| crystal | symmetry | system | functional | remark | formation energy [eV/atom] |
|---|---|---|---|---|---|
| CaMg4Sn3 | P4/mmm | - | AM05 | doubtful: it includes the strain energy of another functional's geometry | -0.25 |
| monoclinic La₇YO₁₂ | #6 | - | MACE-MPA-0 (machine-learned potential) | - | -3.51 |
| rhombohedral ScInAl₂N₄ | #166 | - | DFT-PBEsol | - | -1.04 |
| trigonal Sr₅TaSb₃O₁₅ | #156 | - | MACE-MPA-0 (machine-learned potential) | - | -2.49 |
| Ba3CaZn2N2Sb2 | Pm | - | DFT-r2SCAN | - | -0.91 |
| CrPO5 | P4/n | sheet, 1 layer | DFT-HSE06 | doubtful: it includes the strain energy of another functional's geometry | -1.96 |
| trigonal Ni₃Cu₅In₄ | #164 | - | DFT-r2SCAN | - | 0.00 |
| triclinic K₂Sb₂STeSe₂ | #1 | - | DFT-PBEsol | - | -0.63 |
| tetragonal HfAlC₂ | #123 | - | DFT-r2SCAN | - | -0.18 |
| tetragonal Mg₁₄YSc | #123 | - | PET-MAD-S 1.6 (machine-learned potential) | - | -0.02 |
| monoclinic Co₄Ni₈Cu | #12 | - | r2SCAN+rVV10 | doubtful: it includes the strain energy of another functional's geometry | 0.02 |
| cubic HfCoNiIn | #216 | - | PET-OMat-S (machine-learned potential) | - | -0.33 |
| orthorhombic Ba₂CdSb₂ | #72 | - | PET-OMat-S (machine-learned potential) | - | -0.85 |
| InGaNb2O8 | P2 | - | DFT-PBEsol | - | -2.38 |
| monoclinic Sr₃Ir₂Ga₄ | #12 | - | vdW-DF | doubtful: it includes the strain energy of another functional's geometry | -0.54 |
| Sr2NbN3 | C2/c | - | DFT-r2SCAN | - | -1.30 |
| rhombohedral K₃Ag₃Sb₂ | #166 | - | DFT-HSE06 | - | -0.41 |
| tetragonal Sc₈Co₃Au₃Cu₂ | #139 | - | DFT-PBEsol | - | -0.46 |
| triclinic MgGaAlSe₂Te₂ | #1 | - | vdW-DF2 | doubtful: it includes the strain energy of another functional's geometry | -0.77 |
| Sb3AsTe3 | Pm | - | PET-OMAD-S (machine-learned potential) | doubtful: it includes the strain energy of another functional's geometry | -0.05 |
| orthorhombic InAl₂Ga₂Sb₅ | #44 | - | MACE-MPA-0+D3(BJ) (machine-learned potential) | - | -0.08 |
| tetragonal Ti₅S₄ | #87 | - | DFT-r2SCAN | - | -1.45 |
| Fe4Pt3Ni | P4/mmm | - | DFT-HSE06 | doubtful: it includes the strain energy of another functional's geometry | -0.40 |
| trigonal Pb₅CdS₆ | #164 | - | PET-MAD-S 1.6 (machine-learned potential) | - | -0.71 |
| rhombohedral Pd₂NiSn₄ | #166 | - | rMS-RPBEl | doubtful: it includes the strain energy of another functional's geometry | -0.41 |
| rhombohedral NiGaSn₂O₆ | #146 | - | DFT-r2SCAN | - | -1.58 |
| trigonal KScSe₂ | #164 | - | PET-OMat-S (machine-learned potential) | - | -1.59 |
| tetragonal ScMnFeB₂ | #119 | - | DFT (LDA) | doubtful: it includes the strain energy of another functional's geometry | -0.57 |
| hexagonal ZrCu₂Ga | #194 | - | DFT-r2SCAN | - | -0.37 |
| monoclinic W₂NiIr₃Co₂ | #6 | - | DFT-r2SCAN | doubtful: the cells may be in different spin or electronic states, so their differences needn't come from the stated change | -0.12 |
| hexagonal VCu₂ | #191 | - | r2SCAN+rVV10 | doubtful: it includes the strain energy of another functional's geometry | 0.08 |
| monoclinic Hf₄Ta₂NbC₇ | #12 | - | DFT-PBEsol | - | -0.91 |